Calculated properties

cubic ordered Mg0.125Zn0.875Se (F-43m), C dopant on a Se site, ordered alloy, 16e site, 3 Zn + 1 Mg neighbours at a mean 2.47 Å / DFT-r2SCAN / nearest-neighbor C-Se distance (charge state +2): 1.87 Å / distance of the C atom from the lattice site, charge +2: 1.31 Å / nearest-neighbor C-Se distance (charge state +1): 1.97 Å / distance of the C atom from the lattice site, charge +1: 1.26 Å / nearest-neighbor C-Zn distance (charge state -1): 1.98 Å / distance of the C atom from the lattice site, charge -1: 0.13 Å